formula & symmetry & case & functional & remark & result \\
\hline
two-atom system of uncharged Al and Bi in free space & - & head-on approach along the lowest potential curve found, at the stated c.m. energy & scalar-relativistic MP2 & not checked against measurements; lacks spin-orbit coupling, which matters here & distance of closest approach at 1 eV 1.967 Å; distance of closest approach at 3 eV 1.845 Å; distance of closest approach at 10 eV 1.626 Å; distance of closest approach at 30 eV 1.367 Å; distance of closest approach at 100 eV 1.073 Å \\
gas-phase dissociative electron attachment e⁻ + SiCl2(OtBu) → SiCl(OtBu)⁻ + Cl & - & - & B2GP-PLYP-D3(BJ)//ωB97X-D3(BJ) & not checked against measurements & minimum energy thermochemically required for the reaction at 0 K 2.38 eV \\
α-cristobalite SiO2(101) with 4.9 single silanols per nm² & - & band of the Mo-O stretch of O bonded to Mo (one mode per cell) at the reacting site after the step O-H* + MoOCl4 → O-MoOCl3* + HCl, 1.6 nm² cell & DFT-PBEsol & not checked against measurements; the product may have lower forms & IR intensity per cell with the field normal to the surface 11 km/mol \\
NO* on mixed Ru/Si-terminated RuSi(110) (CsCl structure) & - & - & r²SCAN+rVV10//rev-vdW-DF2 & the same calculation in rev-vdW-DF2 missed its lab check on binding energies & harmonic free energy of adsorption at 10 Pa and 200 °C -0.72 eV; harmonic free energy of adsorption at 10 Pa and 300 °C -0.48 eV; harmonic free energy of adsorption at 10 Pa and 400 °C -0.25 eV \\
bare non-crystalline InGaZnO4 & - & Si atom (bonded to H and 3 C) of intact adsorbed SiHMe3, adsorbed at an areal density of 0.86/nm² & r²SCAN ΔSCF on r²SCAN+rVV10 geometries & not checked against measurements; one small patch, and a learned potential made the glass; at best metastable, as a reacted form is lower & core-level Si 2p3/2 binding-energy shift (relative to Si bonded to H and 3 C in gaseous SiHMe3) 0.66 eV; initial-state part of the Si 2p3/2 shift (relative to Si bonded to H and 3 C in gaseous SiHMe3) 1.89 eV; final-state (screening) part of the Si 2p3/2 shift (relative to Si bonded to H and 3 C in gaseous SiHMe3) -1.23 eV \\
SiH3F adsorbed on Si-terminated C49-TiSi2(021) (axes a < c < b) & - & - & r²SCAN+rVV10//rev-vdW-DF2 & the same calculation in rev-vdW-DF2 missed its lab check on binding energies & harmonic free energy of adsorption at 10 Pa and 200 °C 0.76 eV; harmonic free energy of adsorption at 10 Pa and 300 °C 0.99 eV; harmonic free energy of adsorption at 10 Pa and 400 °C 1.21 eV \\
H-Si(111) surface with each top Si atom singly terminated & - & etch step (*Si)GeH2(OH) → *SiH + GeH(OH)(g) (GeH(OH) leaving), supercell cross-section 1.15 nm² & HSE06-D3(BJ)//r²SCAN+rVV10 & r2SCAN+rVV10 missed its lab check on desorption & reaction energy to separated products 1.60 eV; E_des of the gaseous product 0.49 eV \\
C2H4 adsorbed on a bare RuAl(110) slab & - & coverage 1.00 × 10¹⁴ cm⁻², molecular state & RPBE & the same calculation in r2SCAN+rVV10 missed its lab check & adsorption energy E_ads (negative = exothermic) -0.69 eV \\
amorphous Si2N2O surface model with NH2, OH and NH groups at respective areal densities of 1.7, 3.4 and 3.4 nm⁻² & - & reaction O-H* + GeCl4 → O-GeCl3* + HCl, A = 1.18 nm², P = 10 Pa & transition-state theory on rev-vdW-DF2//r²SCAN+rVV10 & this method missed its lab check on sticking probabilities; includes a surface proton's move; its edge-sharing tetrahedra may be unusually reactive; one patch of a glass that a learned potential made; the adsorbed by-product has given its proton to another atom; the slab has a lower form; with estimated vibrations & lg(r_net / s⁻¹) per site, competing pathways excluded, T = 150 °C -2.1; lg(r_net / s⁻¹) per site, competing pathways excluded, T = 250 °C -1.9; lg(r_net / s⁻¹) per site, competing pathways excluded, T = 350 °C -1.8; lg(r_net / s⁻¹) per site, competing pathways excluded, T = 450 °C -1.6 \\
gas-phase reaction Hf(N(CH3)2)3Cp + Si(NH2)4 → Hf(NHSi(NH2)3)(N(CH3)2)2Cp + HN(CH3)2 & - & second reactant: a molecular model of an amino group; surface modeled: silicon nitride & PW6B95-D3(BJ)//ωB97X-D3(BJ) & not checked against measurements; another of the model's groups binds in the highest saddle, which may lie too low & enthalpy of activation at 298 K (singlet pathway, from separated reactants) -7.9 kJ mol⁻¹ \\
(0001) surface of β-Si3N4 bearing 6.0 NH2 and 6.0 NH per nm², after 6.0 NH2 per nm² were replaced by Cl & - & removal of one surface atom as SiCl4(g), 1.50 nm^2 surface supercell & HSE06//r²SCAN+rVV10 & not checked against measurements; an upper bound & E_rem, lowest value among the sites found, any ligands sourced from the surface 7.38 eV \\
the reaction CH2CHCHCH2O* + O* → CH2CHCHCHO* + OH* on Ir(211) & - & - & r²SCAN+rVV10//rev-vdW-DF2 & not checked against measurements & reaction energy E_rxn, non-interacting separate adsorbates -0.53 eV \\
coherent epitaxial Re film on Au(111) & - & - & rev-vdW-DF2 & the same calculation in r2SCAN+rVV10 missed its lab check on wetting & energy per atom to add ML 1, referenced to strain-free bulk metal (negative if wetting) 2.08 eV; layer-resolved formation energy per atom, ML 2, relative to unstrained bulk metal -0.75 eV; layer-resolved formation energy per atom, ML 3, relative to unstrained bulk metal 0.50 eV; surface energy change Δγ at 1 ML, with the film metal referenced to its bulk 4.51 J/m^2; energy released per atom on forming the first monolayer from free gas-phase atoms (positive if exothermic) 6.00 eV; E_buried − E_overlayer per film atom, for the first monolayer under the top substrate layer -0.69 eV \\
TiTaN2 (titanium tantalum nitride) & I41/amd & Cu at an interstitial site, chemically ordered alloy & DFT-r2SCAN & - & QTAIM atomic charge q(Cu) 0.46 e; μ(Cu) 0.0 Bohr magnetons; defect relaxation volume 18.3 Å3; closest Cu-N contact 1.88 Å; closest Cu-Ti contact 2.21 Å; closest Cu-Ta contact 2.38 Å \\
ZrCo3B2 & P6/mmm & r2SCAN structure & HSE06 + Boltzmann transport with a constant mean free path & the same calculation in r2SCAN missed its lab check; the lattice has imaginary phonons at 295 K in one or more functionals; the mean Hall coefficient's sign depends on the scattering that is assumed; so anisotropic that a polycrystal's value can lie far from the mean & ordinary Hall coefficient R0 at 295 K in a weak field parallel to a (negative for electron-like carriers) 0.304 ×10⁻¹⁰ m³/C; low-field ordinary Hall coeff. (295 K, B ∥ c, n-type negative) 1.45 ×10⁻¹⁰ m³/C; ordinary Hall coefficient R0 in the weak-field limit at 295 K, averaged over directions (negative for electron-like carriers) 0.686 ×10⁻¹⁰ m³/C \\
TaSiAs & P4/nmm & r²SCAN geometry & PBEsol + Boltzmann transport with a constant mean free path & the same calculation in r2SCAN missed its lab check; the mean Hall coefficient's sign depends on the scattering that is assumed & ordinary Hall coefficient R0 at 295 K in a weak field parallel to a (negative for electron-like carriers) -0.725 ×10⁻¹⁰ m³/C; low-field ordinary Hall coeff. (295 K, B ∥ c, n-type negative) 15.7 ×10⁻¹⁰ m³/C; ordinary Hall coefficient R0 in the weak-field limit at 295 K, averaged over directions (negative for electron-like carriers) 4.74 ×10⁻¹⁰ m³/C \\